Within DFT (r2SCAN), a (100)-oriented GaHf2Sb3 surface in P-4m2 (terminated by half a layer of HfSb2, with HfGaSb beneath) is found to have a WF of 4.37 eV.
Within DFT (r2SCAN), a (001)-oriented CuZr surface in Cm (terminated by 2 Zr, with 2 Cu beneath) is found to have a WF of 3.54 eV.
a (100)-oriented InNi2Pr surface in Pmma (PrNiIn-terminated, with Ni beneath) was studied in DFT (r2SCAN), where its WF equals 3.33 eV.
Within DFT (r2SCAN), a (10-11)-oriented ZnAg7F12 surface in R-3 (terminated by half a layer of Ag, with F beneath) is found to have a WF of 5.91 eV.
a (100)-oriented Zn4IrNiLa2 surface in Amm2 (terminated by half a layer of Zn, with Zn and LaIr beneath) was studied in DFT (r2SCAN), where its WF equals 3.71 eV.
Within DFT (r2SCAN), a (10-10)-oriented Ti5Si3C surface in P63/mcm (Si-terminated, with Ti beneath) is found to have a WF of 4.57 eV.
Within DFT (r2SCAN), a (0001)-oriented CrNbGe surface in P-62m (Cr3Ge2-terminated, with Nb3Ge beneath) is found to have a WF of 4.38 eV.
The (01-12) surface of CaMg2Ag2Sn2 in R-3m (ending in Ag over Mg) was studied in DFT (r2SCAN), where its WF equals 3.99 eV.
a (001)-oriented In2AuNa surface in Cmcm (NaAu-terminated, with In beneath) was studied in DFT (r2SCAN), where its WF equals 3.21 eV.
Within DFT (r2SCAN), the (111) surface of YNi2 in Fd-3m (ending in Y over 3 Ni) is found to have a WF of 2.58 eV.
Within DFT (r2SCAN), a (100)-oriented Cu8O7 surface in Cm (terminated by 2 O, with 3 Cu beneath) is found to have a WF of 5.42 eV.
Within DFT (r2SCAN), a (01-12)-oriented Fe5NiO8 surface in R-3m (Fe2O4-terminated, with Fe beneath) is found to have a WF of 5.24 eV.
Within DFT (r2SCAN), a (001)-oriented In6MgCa5 surface in Immm (Ca-terminated, with CaIn2 beneath) is found to have a WF of 3.28 eV.
Within DFT (r2SCAN), a (110)-oriented Sn2CuSr surface in Cmcm (Sr-terminated, with Sn beneath) is found to have a WF of 3.10 eV.
a (110)-oriented L12 triiron aluminide surface (terminated by half a layer of Fe, with FeAl beneath) was studied in DFT (r2SCAN), where its WF equals 4.17 eV.
Within DFT (r2SCAN), a (10-10)-oriented MnScGe surface in P-62m (Mn-terminated, with MnScGe, Mn, Ge and Sc beneath) is found to have a WF of 3.70 eV.